Computed values

crystal  symmetry  method  result
C10H23N2O2PS2  P-1  r2SCAN+rVV10 shifted to the HSE06 gap  refractive index at 589 nm in a direction 33° from the a axis 1.57; refractive index at 34° from [001] at a wavelength of 589 nm 1.69; n (λ = 589 nm, E at 46° to b) 1.70
Rb2MoBr5Cl  Fmm2  r2SCAN+U+rVV10 shifted to the HSE06 gap  n (E ∥ a, λ = 589 nm) 2.13; refractive index n along [010] at λ = 589 nm 2.02; refractive index at 589 nm for light polarized along c 2.18
Na3YIn2O6  C2/m  r2SCAN shifted to the HSE06 gap  refractive index n for 589 nm light polarised normal to (001) 1.82; n (E ∥ a, λ = 589 nm) 1.90; refractive index n along [010] at λ = 589 nm 1.90
TiNiKS3  P21/m  r2SCAN shifted to the HSE06 gap  refractive index at 589 nm in a direction 28° from the a axis 2.54; n (λ = 589 nm, E at 5° to b) 3.40; refractive index at 51° from [001] at a wavelength of 589 nm 3.94